Simulation summary

a-SiO2 surface, OH coverage 4.1 nm⁻², reaction O-H* + O-Mn(C5H5)* → (O)2Mn* + CpH (later ligand exchange; following O-H* + MnCp2 → O-Mn(C5H5)* + CpH; the grafted Mn is bonded to one O and one OH of the surface), A = 1.45 nm² per surface cell by transition-state theory on HSE06-D3(BJ)//r²SCAN+rVV10 (remark: r2SCAN+rVV10 missed its lab check on barriers; one patch of a glass that a learned potential made; the products lie above the transition state) -> log10 of the rate constant of crossing the barrier in s⁻¹ (100 °C) 5.0, log10 of the rate constant of crossing the barrier in s⁻¹ (200 °C) 6.6, log10 of the rate constant of crossing the barrier in s⁻¹ (300 °C) 7.7, log10 of the rate constant of crossing the barrier in s⁻¹ (400 °C) 8.4